compound; space group; case; method; remark; surface energy [J/m²]
La₂InGa; Fm3̄m; (110) surface plane, film 16.2 angstroms in thickness; HSE06; doubtful: it includes the strain energy of another functional's geometry; 0.86
CsAsF4; C2; (100) surface, 15.2 Å film; HSE06; -; 0.07
Y₂Ni₂Ga; Immm; (100) surface plane, film 4.1 angstroms in thickness; HSE06; doubtful: it includes the strain energy of another functional's geometry; 1.35
Zr₂MoGe₆; C222; (001) surface plane, film 20.6 angstroms in thickness; r²SCAN+SOC; doubtful: it includes the strain energy of another functional's geometry; 1.48